{"compound": "stannite-type CuZn2InS4", "method": "PBEsol with ACBN0's U's", "average p-shell U value of the most electronegative anion from the ACBN0 functional [eV]": 3.7}
{"compound": "spinel ZnIn2O4", "space_group": "Fd-3m", "method": "PBEsol with ACBN0's U's", "average p-shell U value of the most electronegative anion from the ACBN0 functional [eV]": 7.5}